ScCoSn4 (space group Fmmm) by hybrid DFT (HSE06) -> average DOS within approximately ±0.4 eV of the Fermi level 0.373 states/eV per atom
Pd<sub>5</sub>AgP (space group P4/mmm), In atom occupying an Ag lattice site (In<sub>Ag</sub>), 1 in 4 by DFT (r2SCAN) -> average DOS within approximately ±0.4 eV of the Fermi level 0.438 states/eV per atom
SnGe (space group P-1), Al atom occupying a Sn lattice site (Al<sub>Sn</sub>) (site 2 of 3), 1 in 12 by HSEsol -> average DOS within approximately ±0.4 eV of the Fermi level 0.159 states/eV per atom
AuAl (space group Pnma), Fe atom occupying an Au lattice site (Fe<sub>Au</sub>), 12.5% Fe by DFT (r2SCAN) -> average DOS within approximately ±0.4 eV of the Fermi level 0.270 states/eV per atom, spin polarization near E<sub>F</sub> -15.16 %, largest on-site spin moment 2.178 μB